Rb2Se3(110) surface [#36], 12.5 Å slab; PBE+D3; electron affinity: 2.6 eV
CsCl-type CuY(110) surface, 12.1 Å slab; PBEsol; density of states within about 0.2 eV of the Fermi level: 0.773 states/eV per atom
GaAlO3 [Cm]; PBE; mean distance from Al to its 4 nearest neighbours: 1.857 Å
Hf3CeO8 [#221]; PBE; volume: 12 Å³ per atom
PbICl, sheet; HSEsol (remark: doubtful); ionization potential: 7.2 eV
AlBiS3 [#156]; PBE+D3(BJ); energy of formation: -0.7 eV per atom
Ni2Fe3(0001) surface [#166], 8.1 Å slab; r²SCAN; net moment: 2.1 μB per atom
2H-WTe2 [#194], sheet, N = 3 layers; LDA; calculated smallest direct gap: 1.031 eV
ferroelectric NaNO2(010) surface, 13.6 Å slab; LAK; electron affinity: 4.3 eV
BaCaHfSnO6 [I-4]; MACE-MPA-0+D3(BJ) (machine-learned potential); volume: 14 Å³ per atom
CdI2-type MgI2 [#164], sheet, 1-layer; PET-OMAD-S (machine-learned potential) (remark: doubtful: it includes the strain energy of another functional's geometry); energy of formation: -1.2 eV per atom
GaIn2Sb3 [#156], tin substitutional on gallium, 1 out of 4; PBE+D3(BJ) (remark: doubtful: it includes the strain energy of another functional's geometry); substitution energy: 0.6 eV